Computed values

According to DFT-r2SCAN, Ba2Pt6InAs [R-3m] has a colour parameter L* of 75, an a* coordinate in CIELAB color space of 1, a CIELAB b* of -3 and a colour coordinate C* (CIELAB) of 3.